Formula	Space group	Theory	Lowest optical phonon frequency at Γ (imaginary shown as negative) [1/cm]
Ti3AuAl2	P4/mmm	EAM (force field)	50.63